First-principles data

According to evGW0@PBEsol, WMoSe2Te2 (space group Cm) has a computed E_gap of 1.2 eV.
According to rigid-ion Morse (force field), nickel metasilicate (001) (space group C2/c) (t_film = 9.7 Å) (remark: doubtful: the cells may differ in a second way, such as a distortion that only some of them made, so their differences needn't come from the stated change) has a surface energy of 1.6 J/m^2.
At the HISS level, Be_Mg (site 3 of 3) in Mg5P8 (space group C2/m) (substituted fraction x = 1/20) shows a computed largest spacing between adjacent energy levels near the Fermi level of 1.579 eV and a computed highest occupied to lowest unoccupied eigenvalue gap of 1.579 eV.
At the DFT (PBEsol) level, the (11-20) surface of hexagonal perovskite RbCoCl3 (space group P63/mmc) (13.8 Å film) shows an electronic DOS in a window of about ±0.2 eV centered on the Fermi energy of 0.862 states/eV per atom, a spin polarisation near the Fermi level of -97.48 % and a maximum site-projected spin moment of 2.484 μ_B.
At the MACE-MPA-0+D3(BJ) (machine-learned potential) level, a neutral Ti vacancy (site 2 of 2) in TiSnS4 (space group P3m1) (36-atom cell, from the pure elements) shows a defect formation enthalpy ΔH_f of 5.1 eV.
At the DFT (r2SCAN) level, neutral Va_V in TaNb4VC3 (space group P1) (simulation box of 36 atoms) shows an electronic DOS in a window of about ±0.4 eV centered on the Fermi energy of 0.478 states/eV per atom.
At the hybrid DFT (HSE06) level, La2NiSn4 (010) (space group Amm2) (t_film = 6.8 Å) shows an electronic DOS in a window of about ±0.2 eV centered on the Fermi energy of 0.560 states/eV per atom.
According to hybrid DFT (HSE06), As_Se in Nb3WSeTe7 (space group Cm) (substituted fraction x = 1/4) (remark: doubtful: it includes the strain energy of another functional's geometry) has a ΔE_sub of 1.0 eV.